DFT results

[r2SCAN+D4] In₆NPAs₄ (No. 6), neutral indium-site vacancy (VIn) (site 1 of 6), 24-atom supercell, elemental reference states: E_f = 3.82 eV
[HSE06] AlCuMg₁₄ (No. 187), neutral interstitial copper (Cuᵢ), 48-atom supercell, elemental reference states (remark: doubtful: it includes the strain energy of another functional's geometry): E_f = 0.37 eV
[vdW-DF-cx] ZnIr₂Cr(110) slab (No. 123), t_film = 3.8 Å: DOS within ~0.2 eV of EF = 1.171 states/eV per atom
[PBEsol] Zn₁₀Au₃PdMg₂ (No. 8): formation energy = -0.23 eV/atom
[LDA] Pd₄HfCa₃ (No. 123) (remark: doubtful): DOS within ~0.4 eV of EF = 0.512 states/eV per atom
[r2SCAN] Nb7V (I4/mmm), Cr substituting for V, 1 in 4: DOS within ~0.4 eV of EF = 1.384 states/eV per atom
[LDA] SnPbSe₂ (No. 2), bismuth replacing selenium (BiSe) (next to 2 Pb and 4 Sn), 1 out of 12 (remark: doubtful: it includes the strain energy of another functional's geometry): substitutional energy = 1.60 eV
[r2SCAN] BaSiP₂O₈ (No. 12), arsenic replacing phosphorus (AsP), 1 out of 8 (remark: doubtful: the cell isn't fully relaxed): substitutional energy = 4.24 eV
[HSE06] Zr₃C, thin film exposing the (112̄0) face, thickness ~8 Å, Ti replacing the outermost Zr atoms: calculated band gap = 0.00 eV
[PBEsol] Co₅Cr(100) slab (No. 12), t_film = 14.7 Å (remark: doubtful): magnetization M = 0.78 Bohr magnetons per atom
[LDA] Ga₆Te₂Se₃S (No. 8): effective mass of electrons = 0.20 m0
[r2SCAN+SOC] Zr₄SiC₂ (No. 11), neutral interstitial carbon (Cᵢ), 28-atom supercell, elemental reference states (remark: doubtful: it includes the strain energy of another functional's geometry): E_f = 0.33 eV